Computed values

When an In atom (bonded to 6 O; 3.63 Å from the defect) at an O vacancy (charge +2; the missing O was bonded to 3 In and 1 Zn; nearest metals Zn at 2.5 Å, In at 2.6 Å, In at 2.7 Å, In at 2.7 Å and In at 3.0 Å) in In-Zn-O in the amorphous phase (In:Zn at. ratio 5:1) is calculated with LAK on r²SCAN geometries (remark: such values missed their lab check, which had only other elements; a learned potential made the glass; the sign means little, as η is near 1), the quadrupole coupling constant C_Q of ¹¹⁵In is -219 MHz.

We ran r²SCAN+rVV10 on a Si(100)-(2×1) slab with one H per dimer atom, after 0.8 HCl molecules per nm² are adsorbed (A = 1.18 nm² per surface cell) (remark: a rebuilt layer, which a real surface needn't reach) and found that its average Bader charge on added Cl atoms coordinated to 1 Si is -0.78 e and its average Cl–Si distance for added Cl with 1 bonded Si neighbours is 2.084 Å.

We ran PBE0-D3(BJ) on r²SCAN+rVV10 geometries on the reaction B-N + HF → B-F + H-N of one molecule with one B-N bond in sp²-bonded a-BN (one scissile bond of 1.48 Å selected for a low-lying transition state, with 3 N around the target B and 3 B around the leaving N, whose other bonds are at 102° and 143° to it) (remark: barely checked against measurements; the glass is a bond-switching model; probably about 0.2 eV too low, to judge by coupled cluster on molecules; the highest of 2 saddles; the H passes by way of another atom) and found that its transition state energy E$_{TS}$ (referenced to the free gas and pristine glass) is -0.36 eV and its transition-state energy above the molecule's lowest state beside the bond is 0.08 eV.

We ran r²SCAN+rVV10//rev-vdW-DF2 on CH$_4$ adspecies on the Al termination of Al$_3$Ti(110) (remark: the same calculation in rev-vdW-DF2 missed its lab check on binding energies) and found that its adsorption free energy in the harmonic approximation at 200 °C and 10 Pa is 0.68 eV, its adsorption free energy in the harmonic approximation at 300 °C and 10 Pa is 0.83 eV and its adsorption free energy in the harmonic approximation at 400 °C and 10 Pa is 0.98 eV.

We ran LDA on the RP-type layered perovskite Ca$_3$Ti$_2$O$_7$ ((001) film at -2% biaxial strain, space group Cmc21, the ideal Ruddlesden-Popper cell's axes a ≤ b, single domain at 0 K and fixed strain) (remark: the same calculation in r2SCAN+rVV10 missed its lab check; the cell is polar, so this may be a frozen ferroelectric's response) and found that its average static dielectric constant is 53.2, its through-thickness static relative permittivity is 27.9, its ε$_s$ along a is 65.8, its static relative permittivity along the b axis is 65.8 and its ε$_c$(0) is 27.9.

We ran r²SCAN ΔSCF on r²SCAN+rVV10 geometries on a C atom (bonded to H and 2 C; one of 5 alike) of intact adsorbed aniline on clean (110)-oriented NiAl surface (adsorbed at an areal density of 1.08/nm²) (remark: not checked against measurements) and found that its C 1s binding energy plus the adsorbate-free surface's work function, relative to the binding energy of C bonded to H and 2 C in aniline vapor with heavy neighbors 1.39 and 1.39 Å away is -0.56 eV, its initial-state part of the C 1s shift (relative to C bonded to H and 2 C in gaseous aniline, 1.39 and 1.39 Å from its heavy neighbours, after adding the adsorbate-free surface's work function) is 1.53 eV and its final-state (screening) part of the C 1s shift (relative to C bonded to H and 2 C in gaseous aniline, 1.39 and 1.39 Å from its heavy neighbours, after adding the adsorbate-free surface's work function) is -2.09 eV.

We ran rev-vdW-DF2//r²SCAN+rVV10 on SiH$_2$I$_2$/fluorinated w-ZnO(10$\bar{1}$0) (11.9 F nm⁻²) (undissociated, 0.75 molecules/nm²) (remark: not checked against measurements; the surface is metastable, as it has a lower form; at best metastable, as a reacted form is lower in r2SCAN+rVV10) and found that its E$_{slab}$+ads − E$_{slab}$ − E$_{ads}$,free is -0.51 eV.

We ran r²SCAN+rVV10 on an F atom (bonded to Al of the surface; accepting 2 H bonds from N) of reacted HF (split into F (on Al) and H (on N)) on AlN(0001) with three NH$_2$ and one NH$_3$ per four outermost Al atoms, one on each (adsorbed at an areal density of 1.00/nm²) (remark: the slab has an unscreened polarization field; other products may be lower) and found that its F(adsorbate)-Al(surface) bond distance is 1.72 Å, its shortest accepted hydrogen-bond distance r(H···A) with N as donor is 2.15 Å and its height along the surface normal, measured from the adsorbate-free slab's topmost heavy atom is -0.2 Å.

We ran transition-state theory on rev-vdW-DF2//r²SCAN+rVV10 on the reaction O-H* + MoO2Cl2 → O-MoO2Cl* + HCl at a full inhibitor layer of ethanol (bound by EtOH + OH* → C2H5O* + H2O; 4.5 per nm²), less one molecule per cell, on hydroxylated monoclinic ZrO$_2$($\bar{1}$11) with 4.5 bridging OH nm⁻² (in-plane cell area 1.33 nm², pressure of the gas 10 Pa) (remark: not checked against measurements; a higher saddle may lie on the way; an unconfirmed saddle; with estimated vibrations) and found that its Arrhenius parameter E$_a$ for the rate constant from the adsorbed state at 400 °C is 0.35 eV, its log10 of the rate constant from the adsorbed state in s⁻¹ at 400 °C is 10.6 and its log10 of the probability of reaction per gas-surface collision at 400 °C is 0.0.

We ran PBE0-D3(BJ)//ωB97X-D3(BJ) on the gas-phase dissociative electron attachment e⁻ + IrOF4 → IrOF3 + F⁻ (remark: not checked against measurements) and found that its thermochemical threshold E$_{th}$(0 K) is -0.61 eV.

We ran transition-state theory on r²SCAN+rVV10 on the reaction O-H* + HfCl4 → O-HfCl3* + HCl at a full inhibitor layer of pyridine (bound by pyridine + H* → C5H6N*; 1.4 per nm²) on amorphous TiO2 with 4.1 OH per nm² (1.46 nm² cell, gas at 10 Pa) (remark: not checked against measurements; from a constrained structure, not a true saddle; includes a rearrangement of the surface; one patch of a glass that a learned potential made; the reference layer relaxed to a lower form; with estimated vibrations) and found that its common logarithm of the net per-site reaction rate in s⁻¹ at 150 °C, competition from other reactions ignored is 3.0, its common logarithm of the net per-site reaction rate in s⁻¹ at 250 °C, competition from other reactions ignored is 4.1 and its common logarithm of the net per-site reaction rate in s⁻¹ at 350 °C, competition from other reactions ignored is 4.1.

We ran transition-state theory on optB88-vdW//r²SCAN+rVV10 on the reaction [C2H6N]* + HfCp2Cl2 → Cl* + [C2H6N]Hf(C5H5)2Cl (HfCp2Cl2 = dichlorobis(cyclopentadienyl)hafnium) at a full inhibitor layer of bis(dimethylamino)dimethylsilane (bound by SiMe2(NMe2)2 → SiC4H12N* + C2H6N*; 1.3 per nm²) on bare W(110) slab (in-plane cell area 1.48 nm², pressure of the gas 10 Pa) (remark: not checked against measurements; from a constrained structure, not a true saddle; with estimated vibrations) and found that its common logarithm of the net per-site reaction rate in s⁻¹ at 150 °C, competition from other reactions ignored is -15.6, its common logarithm of the net per-site reaction rate in s⁻¹ at 250 °C, competition from other reactions ignored is -13.0 and its common logarithm of the net per-site reaction rate in s⁻¹ at 350 °C, competition from other reactions ignored is -11.2.